DFT results

[AM05] ScIn2S4 (Imma), Ga_{In} (4-fold site), substituted fraction x = 1/8: ΔE_sub = -0.10 eV
[r2SCAN meta-GGA] clinopyroxene MgGeO3 (C2/c), Sn_{Ge}, substituted fraction x = 1/8: ΔE_sub = 1.20 eV
[r²SCAN+rVV10] Pt2CuAl (P4/mmm), Au_{Cu}, substituted fraction x = 1/8: ΔE_sub = 0.86 eV
[DFT (PBEsol)] YFe6Si6 (P6/mmm), Ga substituting for Si (site 2 of 3), 1 in 18: ΔE_sub = 0.58 eV
[optPBE-vdW] UOS (P4/nmm), P_{S}, substituted fraction x = 1/8 (remark: doubtful: it includes the strain energy of another functional's geometry): ΔE_sub = 1.76 eV
[r²SCAN+SOC] Hf3Si2 (P4/mbm), Mo_{Si}, substituted fraction x = 1/12 (remark: doubtful: it includes the strain energy of another functional's geometry): ΔE_sub = 3.48 eV
[HSE06 hybrid DFT] Mn2Cr3GaS8 (R-3m), Fe substituting for Mn, 1 in 4 (remark: doubtful: it includes the strain energy of another functional's geometry): ΔE_sub = 1.05 eV
[SevenNet-l3i5 (machine-learned potential)] La4SiAs2Se (P2/m), Sb_{Si}, substituted fraction x = 1/4: ΔE_sub = -1.50 eV
[DFT (PBEsol)] Cu2Sb-type MnAlGe (P4/nmm), Cu_{Mn}, substituted fraction x = 1/8: ΔE_sub = 0.56 eV
[MACE-MPA-0 (machine-learned potential)] B2 FeSi, Sb_{Fe}, substituted fraction x = 1/16: ΔE_sub = 6.39 eV
[PET-OMAD-S (machine-learned potential)] Ag2AlTeSe4 (P1), Si_{Al}, substituted fraction x = 1/4: ΔE_sub = 0.33 eV
[r²SCAN+rVV10] MgCo2V2O8 (C2/m), Sn_{V}, substituted fraction x = 1/4 (remark: doubtful: it includes the strain energy of another functional's geometry): ΔE_sub = 4.49 eV
[DFT-LDA] In6GaP4As3 (Cm), S_{As} (next to 4 In), substituted fraction x = 1/9 (remark: doubtful: it includes the strain energy of another functional's geometry): ΔE_sub = -0.28 eV
[DFT (PBEsol)] Mo2Ru3Co3 (P-6m2), Mn_{Mo} (site 2 of 2), substituted fraction x = 1/6: ΔE_sub = 0.53 eV
[PET-OMat-S (machine-learned potential)] Sr2Ni3AuSb4 (C222), As_{Sb} (site 1 of 3), substituted fraction x = 1/12: ΔE_sub = -0.13 eV
[TM] AuAg2 (Fddd), Ga_{Au}, substituted fraction x = 1/8 (remark: doubtful: it includes the strain energy of another functional's geometry): ΔE_sub = -0.23 eV